Simulation summary

1. amorphous InGaZnO<sub>4</sub> (a-InGaZnO<sub>4</sub>), Zn atom (bonded to 4 O; 3.27 Å from the defect) at an O vacancy (charge 0; the missing O was bonded to 1 Ga and 2 Zn; nearest metals Zn at 1.6 Å, Ga at 1.7 Å, Zn at 1.8 Å, Zn at 2.7 Å and Zn at 3.3 Å): r²SCAN (remark: not checked against measurements; a learned potential made the glass; with the core hole its sign may differ) initial-state Zn 1s binding energy relative to the average for zinc in the defect-free film -0.33 eV, initial-state ΔBE(Zn 1s) vs. the same atom without the defect 0.06 eV